Computed values

1. NH2NH adsorbed on Mo(110) precovered with 8.0 O per nm², 1.12 nm² cell: rev-vdW-DF2 shortest bond from adsorbate N to surface Mo 2.13 Å, N-H bond length within the adsorbate 1.03 Å, N-N bond length within the adsorbate 1.44 Å